Computed values

## calcite-type MgCO3, +1.6% isotropic strain within the (10-10) plane
PBEsol results
min. optical phonon freq. at Γ (imag. as negative): 200.5 cm^-1
isotropic average of the lattice thermal conductivity tensor at 300 K: 13.15 W/m·K
lattice contribution to the thermal conductivity normal to the c axis at 300 K: 13.31 W/m·K
κL along the c axis at 300 K: 12.83 W/m·K
orientation-averaged phonon thermal conductivity at 300 K for isotopically pure material: 13.43 W/m·K
measured: unstrained MgCO3 (magnesite, R-3c): thermal conductivity 5.83 W/(m K), thermal conductivity 5.83 W/(m K) (polycrystal, 298 K), thermal conductivity 5.82 W/(m K) (298 K, natural)

## tetragonal Al4PAs3 (space group I-42m)
PBE results
min. optical phonon freq. at Γ (imag. as negative): 106.6 cm^-1